Computed values

Calculations on an interstitial C atom (C_i) in germanium-I (at the measured lattice, charge +1, spin 1/2, about C2v symmetry, nucleus: Ge with 4 Ge at 2.44 to 2.45 Å, 7.31 Å from the atom with the most spin, mean of 4 alike) with DFT-HSE06 (remark: the isotropic part lacks core polarization) yield an isotropic ⁷³Ge hyperfine coupling a of -1.32 MHz and an axial ⁷³Ge hyperfine coupling b (A∥ = a + 2b) of -0.23 MHz.

Calculations on Mo substituting for Ge (Mo_Ge) in argutite (germanium oxide) (charge 0, spin 1, about D2h symmetry, nucleus: Ge with 6 O at 1.88 to 1.90 Å, 3.45 Å from the atom with the most spin, mean of 4 alike) with DFT-HSE06 (remark: the isotropic part lacks core polarization) yield an isotropic ⁷³Ge hyperfine coupling a of -4.92 MHz and an axial ⁷³Ge hyperfine coupling b (A∥ = a + 2b) of -0.18 MHz.